Calculated properties

Within scalar-relativistic r²SCAN, a two-atom system of uncharged He and Lu in free space (lowest electronic state found) is found to have an energy gap between the two lowest electronic configurations found at 0.8 Å of 0.95 eV, an energy gap between the two lowest electronic configurations found at 0.9 Å of 0.92 eV, an energy gap between the two lowest electronic configurations found at 1 Å of 0.91 eV, an energy gap between the two lowest electronic configurations found at 1.1 Å of 0.92 eV, an energy gap between the two lowest electronic configurations found at 1.2 Å of 0.89 eV and an energy gap between the two lowest electronic configurations found at 1.3 Å of 0.79 eV.
Within scalar-relativistic r²SCAN, a two-atom system of uncharged Cl and Ta in free space (lowest electronic state found) is found to have an energy gap between the two lowest electronic configurations found at 0.3 Å of 0.63 eV, an energy gap between the two lowest electronic configurations found at 0.35 Å of 0.01 eV, an energy gap between the two lowest electronic configurations found at 0.4 Å of 0.04 eV, an energy gap between the two lowest electronic configurations found at 0.45 Å of 0.85 eV, an energy gap between the two lowest electronic configurations found at 0.5 Å of 0.73 eV and an energy gap between the two lowest electronic configurations found at 0.6 Å of 0.27 eV.
Within scalar-relativistic r²SCAN, an isolated pair of neutral Zr and In atoms (lowest electronic state found) is found to have an energy gap between the two lowest electronic configurations found at 0.3 Å of 0.58 eV, an energy gap between the two lowest electronic configurations found at 0.35 Å of 0.72 eV, an energy gap between the two lowest electronic configurations found at 0.4 Å of 0.36 eV, an energy gap between the two lowest electronic configurations found at 0.45 Å of 0.57 eV, an energy gap between the two lowest electronic configurations found at 0.6 Å of 0.14 eV and an energy gap between the two lowest electronic configurations found at 0.7 Å of 0.49 eV.
a two-atom system of uncharged Sn and Re in free space (lowest electronic state found) was studied in scalar-relativistic r²SCAN, where its energy gap between the two lowest electronic configurations found at 1.8 Å equals 0.78 eV.
Within scalar-relativistic r²SCAN, an isolated pair of neutral Ca and Kr atoms (lowest electronic state found) is found to have an energy gap between the two lowest electronic configurations found at 0.4 Å of 0.55 eV, an energy gap between the two lowest electronic configurations found at 0.9 Å of 0.13 eV, an energy gap between the two lowest electronic configurations found at 1 Å of 0.42 eV, an energy gap between the two lowest electronic configurations found at 1.1 Å of 0.13 eV, an energy gap between the two lowest electronic configurations found at 1.2 Å of 0.13 eV and an energy gap between the two lowest electronic configurations found at 1.3 Å of 0.52 eV.
Within scalar-relativistic r²SCAN, a system of two uncharged La atoms in free space (lowest electronic state found) is found to have an energy gap between the two lowest electronic configurations found at 0.35 Å of 0.12 eV, an energy gap between the two lowest electronic configurations found at 0.4 Å of 0.19 eV, an energy gap between the two lowest electronic configurations found at 0.45 Å of 0.23 eV, an energy gap between the two lowest electronic configurations found at 0.5 Å of 0.12 eV, an energy gap between the two lowest electronic configurations found at 0.6 Å of 0.56 eV and an energy gap between the two lowest electronic configurations found at 0.8 Å of 0.05 eV.
a two-atom system of uncharged H and Hg in free space (lowest electronic state found) was studied in scalar-relativistic r²SCAN, where its energy gap between the two lowest electronic configurations found at 0.3 Å equals 0.31 eV, its energy gap between the two lowest electronic configurations found at 0.35 Å equals 0.39 eV, its energy gap between the two lowest electronic configurations found at 0.4 Å equals 0.46 eV, its energy gap between the two lowest electronic configurations found at 0.45 Å equals 0.49 eV, its energy gap between the two lowest electronic configurations found at 0.5 Å equals 0.52 eV and its energy gap between the two lowest electronic configurations found at 0.6 Å equals 0.58 eV.
a two-atom system of uncharged Mn and Y in free space (lowest electronic state found) was studied in scalar-relativistic r²SCAN, where its energy gap between the two lowest electronic configurations found at 0.3 Å equals 0.04 eV, its energy gap between the two lowest electronic configurations found at 0.35 Å equals 0.30 eV, its energy gap between the two lowest electronic configurations found at 0.4 Å equals 0.64 eV, its energy gap between the two lowest electronic configurations found at 0.45 Å equals 0.24 eV, its energy gap between the two lowest electronic configurations found at 0.5 Å equals 0.07 eV and its energy gap between the two lowest electronic configurations found at 0.6 Å equals 0.72 eV.
a two-atom system of uncharged Nb and Hg in free space (lowest electronic state found) was studied in scalar-relativistic r²SCAN, where its energy gap between the two lowest electronic configurations found at 0.4 Å equals 0.26 eV, its energy gap between the two lowest electronic configurations found at 0.45 Å equals 0.68 eV, its energy gap between the two lowest electronic configurations found at 0.5 Å equals 0.54 eV, its energy gap between the two lowest electronic configurations found at 0.6 Å equals 0.09 eV, its energy gap between the two lowest electronic configurations found at 0.7 Å equals 0.33 eV and its energy gap between the two lowest electronic configurations found at 0.8 Å equals 0.09 eV.
an isolated pair of neutral Ni and Ru atoms (lowest electronic state found) was studied in scalar-relativistic r²SCAN, where its energy gap between the two lowest electronic configurations found at 1 Å equals 0.89 eV, its energy gap between the two lowest electronic configurations found at 1.1 Å equals 0.87 eV, its energy gap between the two lowest electronic configurations found at 1.2 Å equals 0.92 eV, its energy gap between the two lowest electronic configurations found at 1.3 Å equals 0.89 eV, its energy gap between the two lowest electronic configurations found at 1.4 Å equals 0.76 eV and its energy gap between the two lowest electronic configurations found at 1.5 Å equals 0.18 eV.
Within scalar-relativistic r²SCAN, a two-atom system of uncharged Ru and Sn in free space (lowest electronic state found) is found to have an energy gap between the two lowest electronic configurations found at 2 Å of 0.36 eV and an energy gap between the two lowest electronic configurations found at 2.2 Å of 0.64 eV.
a two-atom system of uncharged Nb and Pt in free space (lowest electronic state found) was studied in scalar-relativistic r²SCAN, where its energy gap between the two lowest electronic configurations found at 0.35 Å equals 0.38 eV, its energy gap between the two lowest electronic configurations found at 0.4 Å equals 0.92 eV, its energy gap between the two lowest electronic configurations found at 0.45 Å equals 0.21 eV, its energy gap between the two lowest electronic configurations found at 0.5 Å equals 0.92 eV, its energy gap between the two lowest electronic configurations found at 0.6 Å equals 0.26 eV and its energy gap between the two lowest electronic configurations found at 0.8 Å equals 0.04 eV.
Within scalar-relativistic r²SCAN, a two-atom system of uncharged Al and Rh in free space (lowest electronic state found) is found to have an energy gap between the two lowest electronic configurations found at 0.6 Å of 0.94 eV, an energy gap between the two lowest electronic configurations found at 0.8 Å of 0.59 eV, an energy gap between the two lowest electronic configurations found at 0.9 Å of 0.45 eV, an energy gap between the two lowest electronic configurations found at 1 Å of 0.11 eV, an energy gap between the two lowest electronic configurations found at 1.1 Å of 0.80 eV and an energy gap between the two lowest electronic configurations found at 1.6 Å of 0.92 eV.
a two-atom system of uncharged Fe and Cs in free space (lowest electronic state found) was studied in scalar-relativistic r²SCAN, where its energy gap between the two lowest electronic configurations found at 2.6 Å equals 0.12 eV.
Within scalar-relativistic r²SCAN, a two-atom system of uncharged P and Ru in free space (lowest electronic state found) is found to have an energy gap between the two lowest electronic configurations found at 1.6 Å of 0.14 eV, an energy gap between the two lowest electronic configurations found at 1.8 Å of 0.09 eV and an energy gap between the two lowest electronic configurations found at 2 Å of 0.02 eV.
Within scalar-relativistic r²SCAN, a two-atom system of uncharged As and Bi in free space (lowest electronic state found) is found to have an energy gap between the two lowest electronic configurations found at 0.35 Å of 0.67 eV, an energy gap between the two lowest electronic configurations found at 0.45 Å of 0.14 eV, an energy gap between the two lowest electronic configurations found at 0.5 Å of 0.03 eV, an energy gap between the two lowest electronic configurations found at 0.6 Å of 0.02 eV, an energy gap between the two lowest electronic configurations found at 0.7 Å of 0.08 eV and an energy gap between the two lowest electronic configurations found at 0.8 Å of 0.44 eV.
a two-atom system of uncharged I and Ta in free space (lowest electronic state found) was studied in scalar-relativistic r²SCAN, where its energy gap between the two lowest electronic configurations found at 0.45 Å equals 0.85 eV, its energy gap between the two lowest electronic configurations found at 0.5 Å equals 0.88 eV, its energy gap between the two lowest electronic configurations found at 1.3 Å equals 0.29 eV, its energy gap between the two lowest electronic configurations found at 1.4 Å equals 0.29 eV, its energy gap between the two lowest electronic configurations found at 1.5 Å equals 0.39 eV and its energy gap between the two lowest electronic configurations found at 1.6 Å equals 0.54 eV.
Within scalar-relativistic r²SCAN, a two-atom system of uncharged B and Br in free space (lowest electronic state found) is found to have an energy gap between the two lowest electronic configurations found at 0.125 Å of 0.73 eV, an energy gap between the two lowest electronic configurations found at 0.15 Å of 0.46 eV, an energy gap between the two lowest electronic configurations found at 0.2 Å of 0.03 eV, an energy gap between the two lowest electronic configurations found at 0.25 Å of 0.21 eV, an energy gap between the two lowest electronic configurations found at 0.3 Å of 0.28 eV and an energy gap between the two lowest electronic configurations found at 0.35 Å of 0.09 eV.
Within scalar-relativistic r²SCAN, a two-atom system of uncharged Se and Rh in free space (lowest electronic state found) is found to have an energy gap between the two lowest electronic configurations found at 1.2 Å of 0.64 eV, an energy gap between the two lowest electronic configurations found at 1.3 Å of 0.23 eV, an energy gap between the two lowest electronic configurations found at 1.4 Å of 0.01 eV, an energy gap between the two lowest electronic configurations found at 1.5 Å of 0.05 eV, an energy gap between the two lowest electronic configurations found at 1.8 Å of 0.23 eV and an energy gap between the two lowest electronic configurations found at 2 Å of 0.16 eV.
Within scalar-relativistic r²SCAN, a two-atom system of uncharged Ca and In in free space (lowest electronic state found) is found to have an energy gap between the two lowest electronic configurations found at 0.4 Å of 0.50 eV, an energy gap between the two lowest electronic configurations found at 0.45 Å of 0.20 eV, an energy gap between the two lowest electronic configurations found at 0.5 Å of 0.04 eV, an energy gap between the two lowest electronic configurations found at 0.7 Å of 0.35 eV, an energy gap between the two lowest electronic configurations found at 0.8 Å of 0.36 eV and an energy gap between the two lowest electronic configurations found at 0.9 Å of 0.39 eV.
Within scalar-relativistic r²SCAN, an isolated pair of neutral Cr and Sn atoms (lowest electronic state found) is found to have an energy gap between the two lowest electronic configurations found at 1.2 Å of 0.52 eV, an energy gap between the two lowest electronic configurations found at 1.3 Å of 0.26 eV, an energy gap between the two lowest electronic configurations found at 1.4 Å of 0.29 eV, an energy gap between the two lowest electronic configurations found at 1.5 Å of 0.91 eV, an energy gap between the two lowest electronic configurations found at 1.8 Å of 0.95 eV and an energy gap between the two lowest electronic configurations found at 2 Å of 0.62 eV.
Within scalar-relativistic r²SCAN, a two-atom system of uncharged Ni and In in free space (lowest electronic state found) is found to have an energy gap between the two lowest electronic configurations found at 0.8 Å of 0.70 eV, an energy gap between the two lowest electronic configurations found at 1.1 Å of 0.30 eV, an energy gap between the two lowest electronic configurations found at 1.2 Å of 0.57 eV, an energy gap between the two lowest electronic configurations found at 1.3 Å of 0.12 eV, an energy gap between the two lowest electronic configurations found at 1.4 Å of 0.39 eV and an energy gap between the two lowest electronic configurations found at 1.5 Å of 0.78 eV.
a two-atom system of uncharged Y and Mo in free space (lowest electronic state found) was studied in scalar-relativistic r²SCAN, where its energy gap between the two lowest electronic configurations found at 0.35 Å equals 0.55 eV, its energy gap between the two lowest electronic configurations found at 1 Å equals 0.41 eV, its energy gap between the two lowest electronic configurations found at 1.2 Å equals 0.02 eV, its energy gap between the two lowest electronic configurations found at 1.3 Å equals 0.70 eV, its energy gap between the two lowest electronic configurations found at 1.6 Å equals 0.76 eV and its energy gap between the two lowest electronic configurations found at 1.8 Å equals 0.19 eV.
an isolated pair of neutral Mo and Rh atoms (lowest electronic state found) was studied in scalar-relativistic r²SCAN, where its energy gap between the two lowest electronic configurations found at 0.9 Å equals 0.48 eV, its energy gap between the two lowest electronic configurations found at 1 Å equals 0.11 eV, its energy gap between the two lowest electronic configurations found at 1.1 Å equals 0.05 eV, its energy gap between the two lowest electronic configurations found at 1.2 Å equals 0.25 eV, its energy gap between the two lowest electronic configurations found at 1.3 Å equals 0.46 eV and its energy gap between the two lowest electronic configurations found at 1.4 Å equals 0.49 eV.